* monoclinic WMoS3Se (Cm, #8): GW (G0W0 from PBE) calculated min. direct gap 2.135 eV